DFT results

We ran r2SCAN-L on a neutral N interstitial defect (N$_{i}$) in tetragonal CuNi$_{14}$Cr [P4/mmm] (calculated in a cell of 32 atoms) and found that its density of states N(E) averaged over approximately E$_F$ ± 0.4 eV is 1.294 states/eV per atom, its spin polarization near E$_F$ is -40.60 %, its total spin magnetic moment of the cell is 17.11 Bohr magnetons and its largest single-site spin moment (m$_{max}$) is 2.142 Bohr magnetons.